| compound | symmetry | theory | mean ε2 of the transitions between bands from 800 to 2500 nm | mean absorption of a small sphere in water from 700 to 1350 nm [μm² per μm³] | mean absorption of a small sphere in water from 400 to 700 nm [μm² per μm³] |
|---|---|---|---|---|---|
| In₂RhLi | Fm3̄m | r2SCAN | 9.2 | 8.3 | 21.3 |
| Ga₃Mg₅ | P6₃/mcm | r2SCAN | 60.3 | 2.5 | 8.8 |